compound; space group; case; functional; remark; result; experiment
ZnNiRhLa; R3m, no. 160; -; r2SCAN; -; electron-phonon resistivity at 300 K 39 μΩ-cm; -
ZrO₂; Pca2₁, no. 29; +2.4% shear deformation between [001] and [010]; ωB97X; -; calculated band gap 10.7 eV; unstrained ZrO2 (phase not stated): band gap = 5.8 eV (indirect)
Pt₃PdSr₄As₄; C2, no. 5; -; rSCAN; doubtful: it includes the strain energy of another functional's geometry; formation enthalpy -1.1 eV/atom; -
Zn₂CdTe₃; Cc, no. 9; -0.75% equibiaxial strain in (001); DD-RSH-CAM; -; calculated band gap 2.3 eV; -
Sn₂Ge₃S₂Se₃; R3m, no. 160; -0.75% axial strain in the [0001] direction; LDA; doubtful: it relaxed to a cell whose proportions differ from the given one's by over 8%; "E(ε) − E(0) 0.186 meV/atom; σ_uniaxial (tensile > 0) -0.359 GPa"; -
Cd2Hg3S3Se2; Imm2; +1.2% biaxial strain in the (001) plane; PBEsol; without LO-TO splitting; highest-frequency Γ mode without LO–TO splitting 259 cm⁻¹; -
InIr₂Sc₃; P4/mmm, no. 123; -; PET-OMAD-S (machine-learned potential); -; incompressibility 104 GPa; -
Ba₂LiNS; P4/mmm, no. 123; -; PBEsol; -; incompressibility 50 GPa; -
Cd₄Li₅; P3̄m1, no. 164; -; PBEsol; -; "wavenumber of the lowest-lying optical phonon at the Brillouin zone centre (negative if imaginary) 46.85 cm⁻¹; ρ_ab (phonon-limited, 300 K) 10.77 μΩ-cm; c-axis resistivity due to electron-phonon scattering at room temperature 16.25 μΩ-cm; λ 0.443; 300 K electron mean free path 9.634 nm"; -
Sc₆As₃TeSe₂; C2/m, no. 12; -; r2SCAN; -; "mean interatomic distance between selenium and its 6 nearest neighbouring atoms 2.828 Å; mean interatomic distance between tellurium and its 6 nearest neighbouring atoms 2.925 Å"; -
ZnCdMg₂O₄; P4̄m2, no. 115; -; PBEsol; -; "wavenumber of the lowest-lying optical phonon at the Brillouin zone centre (negative if imaginary) 77.05 cm⁻¹; average high-frequency dielectric constant 4.205; direction-averaged lattice contribution to the thermal conductivity at room temperature 20.57 W/m-K; κ_L perpendicular to c at room temperature 25.68 W/m-K; phonon thermal conductivity along the c-axis at room temperature 10.34 W/m-K; isotopically pure lattice thermal conductivity κ_pure at room temperature, averaged over x, y and z 21.82 W/m-K"; -
ZrHf₂CN₂; P3m1, no. 156; -; r2SCAN; without LO-TO splitting; highest-frequency Γ mode without LO–TO splitting 604 cm⁻¹; -
Li₂Cs₂SeTe; P4mm, no. 99; -; SCAN0; -; calculated smallest valence-to-conduction band gap at the same k-point 4.039 eV; -
Ti₄CO; P2/m, no. 10; -; r2SCAN; -; wavenumber of the lowest-lying optical phonon at the Brillouin zone centre (negative if imaginary) 172.0 cm⁻¹; -
Cu₂TlCsBr₃Cl; P1, no. 1; -1.2% equibiaxial strain in (001); DD-RSH-CAM+SOC; -; calculated smallest valence-to-conduction band gap at the same k-point 4.980 eV; -
NaSr2AsO; P4/mmm; -; PBEsol; -; "second-order elastic constant C13 19.72 GPa; second-order elastic constant C33 106.6 GPa; second-order elastic constant C44 35.92 GPa; Voigt-Reuss-Hill Poisson ratio ν_VRH 0.196; polycrystalline longitudinal elastic wave velocity v_l 4.990 km/s; isotropic aggregate V_S 3.069 km/s"; -